1. Ag on Mo's site in amorphous MoN, mean over sites: PBEsol on r²SCAN geometries (remark: not checked against measurements; a learned potential made the glass; other atoms move most in some hops; some hops end in hardly any well; only 2 sites gave a value; sites were chosen for an easy hop of the host's atom) vacancy exchange barrier with a neighboring Mo vacancy 0.42 eV
2. Ru on Mo's site in amorphous MoN, mean over sites: r²SCAN (remark: not checked against measurements; a learned potential made the glass; sites were chosen for an easy hop of the host's atom) vacancy exchange barrier with a neighboring Mo vacancy 1.13 eV